Calculated properties

Task: estimate the HSE06 result for B on Si's site next to a vacancy of Si in diamond cubic Si (Fd-3m) (charge 0, spin 1/2, about Cs symmetry, nucleus: Si with 4 Si at 2.36 Å, 5.9 Å from the atom with the most spin, mean of 2 alike) (remark: the isotropic part lacks core polarization).
Answer: principal ²⁹Si hyperfine value (smallest in size) -9.70 MHz, principal ²⁹Si hyperfine value (middle in size) -10.1 MHz and principal ²⁹Si hyperfine value (largest in size) -16.0 MHz

Task: estimate the HSE06 result for the point defect C_i in 4H-SiC (P63mc) (4H polytype, charge +1, spin 1/2, about C1 symmetry, nucleus: Si with 4 C at 1.82 to 1.87 Å, 1.82 Å from the atom with the most spin) (remark: the isotropic part lacks core polarization).
Answer: principal ²⁹Si hyperfine value (smallest in size) -22.0 MHz, principal ²⁹Si hyperfine value (middle in size) -22.5 MHz and principal ²⁹Si hyperfine value (largest in size) -33.3 MHz

Task: estimate the HSE06 result for C on N's site next to interstitial H in Si2N2O (Cmc21) (charge -1, spin 1/2, about C1 symmetry, nucleus: Si with 1 O at 1.63 Å, 2 N at 1.73 to 1.75 Å and 1 C at 1.77 Å, 2.65 Å from the atom with the most spin) (remark: this charge is never the stable one; the isotropic part lacks core polarization).
Answer: principal ²⁹Si hyperfine value (smallest in size) 4.61 MHz, principal ²⁹Si hyperfine value (middle in size) 12.3 MHz and principal ²⁹Si hyperfine value (largest in size) 12.5 MHz

Task: estimate the HSE06 result for the (Al_Si + V_O) complex in α-quartz SiO2 (charge 0, spin 1/2, about C1 symmetry, nucleus: Si with 3 O at 1.60 to 1.61 Å, with the most spin) (remark: this charge is never the stable one; the isotropic part lacks core polarization).
Answer: principal ²⁹Si hyperfine value (smallest in size) -666 MHz, principal ²⁹Si hyperfine value (middle in size) -667 MHz and principal ²⁹Si hyperfine value (largest in size) -802 MHz

Task: estimate the HSE06 result for P on Si's site next to P on Si's site in beta-Si3N4 (P63/m) (charge +1, spin 1/2, about C1 symmetry, nucleus: Si with 4 N at 1.72 to 1.76 Å, 3.02 Å from the atom with the most spin) (remark: this charge is never the stable one; the isotropic part lacks core polarization).
Answer: principal ²⁹Si hyperfine value (smallest in size) -21.0 MHz, principal ²⁹Si hyperfine value (middle in size) -21.2 MHz and principal ²⁹Si hyperfine value (largest in size) -25.5 MHz